{"formula": "the reaction Ru(PF3)4* → Ru(PF3)3* + PF3* on Ru(0001)", "xc": "rev-vdW-DF2", "remark": "the saddle has no imaginary mode on a rigid slab", "TS Ru···P distance (bond cleavage) [Å]": 2.37, "net QTAIM charge on the adsorbate in the transition state [e]": -0.60, "zero-point vibrational energy correction to the forward reaction barrier [eV]": -0.01}
{"formula": "amorphous InGaZnO4 with a low mass density of 4.75 g cm⁻³", "case": "Zn atom (bonded to 4 O; 2.77 Å from the defect) at interstitial H (charge -1; as a hydroxyl; nearest metals In at 2.5 Å, Zn at 2.6 Å, In at 2.8 Å, Zn at 2.8 Å and Zn at 2.8 Å)", "xc": "r2SCAN", "remark": "such values missed their lab check; a learned potential made the glass; metals trap two of the electrons, and in HSE06 such forms are almost never as stable as charge +1; includes a lasting rearrangement of the glass", "zinc-67 quadrupolar coupling C_Q [MHz]": -14.2, "electric-field-gradient (EFG) asymmetry η": 0.61}
{"formula": "SiOCH, modeled as methylated amorphous SiO2 with 2.8 Si-CH3 and 1.4 OH per nm²", "case": "reaction RuCpEt(CO)2 → Ru(C5H5)Et(CO)* + CO (RuCpEt(CO)2 = dicarbonyl(cyclopentadienyl)(ethyl)ruthenium) at a full inhibitor layer of (dimethylamino)trimethylsilane (bound by SiMe3(NMe2) + H* → SiC3H9* + C2H7N; 0.7 per nm²), 1.45 nm² slab cell, gas phase at 10 Pa", "xc": "transition-state theory on optB88-vdW//r2SCAN+rVV10", "remark": "not checked against measurements; an unconfirmed saddle; one patch of a glass that a learned potential made; the separated products may be too high; the slab may have a lower form; with estimated vibrations", "log10(r_net / s⁻¹) per site at 150 °C, competing reactions neglected": -19.2, "log10(r_net / s⁻¹) per site at 250 °C, competing reactions neglected": -15.8, "log10(r_net / s⁻¹) per site at 350 °C, competing reactions neglected": -13.5}
{"formula": "dissociation of adsorbed SiI2OCH3 into adsorbed CH3O and SiI2 on the Si-terminated NbSi2(10-12) surface", "xc": "harmonic transition-state theory on optB88-vdW//rev-vdW-DF2", "remark": "the same calculation in rev-vdW-DF2 missed its lab check on barriers; the surface itself rearranges", "300 °C reverse rate constant per site at unit coverages, log10(k/s⁻¹)": 9.3}
{"formula": "vacancy-compensated Co-doped Hf0.5Zr0.5O2 (monoclinic, P21/c) with 3.12% Co on cation sites and 1.56% vacancies on O sites", "case": "fully relaxed Zr16Hf15CoO63 supercell, one special quasi-random structure", "xc": "r2SCAN+rVV10", "effective coordination number of cobalt": 5.6, "mean bond distance of Co to its bonded neighbours [Å]": 2.120, "effective coordination number of hafnium": 6.7, "mean bond distance of Hf to its bonded neighbours [Å]": 2.124, "effective coordination number of zirconium": 6.6, "mean bond distance of Zr to its bonded neighbours [Å]": 2.136}
{"formula": "CH3CHCHN(CH2)CH2(ads) → CH2CHCHN(CH2)CH2(ads) + H(ads) on Si-terminated NiSi2(111)", "xc": "harmonic transition-state theory on optB88-vdW//rev-vdW-DF2", "remark": "the same calculation in rev-vdW-DF2 missed its lab check on barriers", "log10(kf/s⁻¹) at 200 °C": 1.8, "log10(kf/s⁻¹) at 300 °C": 3.7, "log10(kf/s⁻¹) at 400 °C": 5.1, "300 °C reverse rate constant per site at unit coverages, log10(k/s⁻¹)": 8.1}
{"formula": "amorphous Si28B6P4O75 (BPSG, 3 B : 2 P : 14 Si)", "case": "one HCl molecule, most stable location in one simulation box, center-to-nearest-atom distance in undisturbed glass: 2.84 Å, shortest contact: H···O 1.65 Å", "xc": "r2SCAN on r2SCAN+rVV10 geometries", "remark": "not checked against measurements; the glass is a bond-switching model; for the intact gas, which may also react with the glass", "binding energy of the dissolved species in the host (free gas as zero, negative if bound) [eV]": -0.30}
{"formula": "the reaction HCOOH* → CHOH* + O* on Rh(211)", "xc": "RPBE//rev-vdW-DF2", "activation energy (Ea) relative to the adsorbed reactant state [eV]": 1.15, "transition-state energy referenced to the vapour-phase reactant [eV]": 0.77}
{"formula": "a-InGaZnO (In:Ga:Zn = 2:1:1)", "case": "Ga atom (bonded to 4 O; 2.56 Å from the defect) at interstitial H (charge +1; as a hydroxyl; nearest metals In at 2.4 Å, In at 2.5 Å, Ga at 2.6 Å, In at 2.8 Å and In at 3.0 Å)", "xc": "LAK on r2SCAN geometries", "remark": "such values missed their lab check; a learned potential made the glass", "⁷¹Ga quadrupolar coupling constant C_Q [MHz]": -17.2}
{"formula": "Si (elemental silicon)", "case": "substitutional iridium (Ir_Si), charge 0, spin 1/2, about C3v symmetry, nucleus: Si with 4 Si at 2.35 to 2.36 Å, 6.01 Å from the atom with the most spin, mean of 3 alike", "xc": "DD-PBE0 on HSE06 geometries", "remark": "the isotropic part lacks core polarization", "isotropic HFCC of ²⁹Si [MHz]": -17.4, "anisotropic part b of the silicon-29 hyperfine interaction (where A∥ = a + 2b) [MHz]": -2.15}
{"formula": "bare Pt(111)", "case": "one impact of a neutral 14.3 eV Xe atom, incident at 45° from the normal, on a line that passes 1.84 Å from Pt at the top and 1.91 Å from Pt at the top, slab at 0 K, at the moment of the greatest force on the projectile", "xc": "RPBE on r2SCAN geometries", "remark": "not checked against measurements; one trajectory, not a mean", "relative potential energy (reference: substrate at rest, projectile far from the surface) [eV]": 5.98}
{"formula": "TiSi (titanium monosilicide)", "sg": "Pnma", "case": "phosphorus interstitial defect (P_i)", "xc": "PBEsol", "remark": "not checked against measurements", "formation energy relative to the most stable P site in the extreme Ti-rich limit, where a native defect has zero formation energy [eV]": 5.43, "formation energy relative to the most stable P site in the extreme Si-rich limit, where a native defect has zero formation energy [eV]": 2.10, "relative formation energy of P (most stable site = 0) at chemical potentials midway between the two limits [eV]": 3.76}
{"formula": "α-aluminium oxide", "sg": "R-3c", "case": "tungsten substitutional on aluminum (W_Al), zero charge, 3 unpaired e⁻, directional avg.", "xc": "r2SCAN + T-matrix and Boltzmann transport", "remark": "this method missed its lab check; leaves out scattering by the defect's spin or reorientation; may not be converged in the phonon mesh", "300 K lattice thermal conductivity at a defect density of 1E17 cm-3 [W m-1 K-1]": 39.5, "lattice thermal conductivity at 300 K for a defect concentration of 1 × 10¹⁸ cm⁻³ [W m-1 K-1]": 39.1, "κL at 300 K with 1 × 10¹⁹ defects/cm³ [W m-1 K-1]": 36.2, "lattice thermal conductivity at 300 K for a defect concentration of 1 × 10²⁰ cm⁻³ [W m-1 K-1]": 25.7, "κL at 300 K with 1 × 10²¹ defects/cm³ [W m-1 K-1]": 10.9}
{"formula": "H adsorbed on the Ir(111) surface with 1.9 preadsorbed EtCp ligands per nm²", "case": "surface cell area 1.61 nm²", "xc": "RPBE//rev-vdW-DF2", "remark": "the same calculation in rev-vdW-DF2 missed its lab check on clean surfaces", "formation energy w.r.t. H2 gas [eV]": -0.62}
{"formula": "m-Hf0.5Zr0.5O2 (space group P21/c) with uncompensated oxygen vacancies at 3.12% of oxygen sites", "case": "0% biaxial strain relative to the polar phase's (001) plane, lowest-energy orientation for this phase, one Hf16Zr16O62 SQS cell", "xc": "LDA", "remark": "not checked against measurements", "average low-frequency dielectric constant at constant strain": 18.9, "out-of-plane static permittivity at fixed strain, long axis along the film normal and twofold axis in plane": 15.6, "average high-frequency dielectric constant ε∞": 5.72, "smallest principal value of εr^S (static)": 15.5, "middle principal static relative permittivity at fixed strain": 19.7, "largest principal static relative permittivity ε^S": 21.5}
{"formula": "MoO2I2_ads + BH2_ads → MoO2I_ads + BH2I_ads over Mo(321)", "xc": "harmonic transition-state theory on RPBE//rev-vdW-DF2", "remark": "only an estimate, as no saddle converged", "log10 of the site-normalized forward rate constant in s⁻¹ at unit coverages, 200 °C": -2.7, "log10 of the site-normalized forward rate constant in s⁻¹ at unit coverages, 300 °C": -0.2, "log10 of the site-normalized forward rate constant in s⁻¹ at unit coverages, 400 °C": 1.6, "300 °C reverse rate constant per site at unit coverages, log10(k/s⁻¹)": 10.9}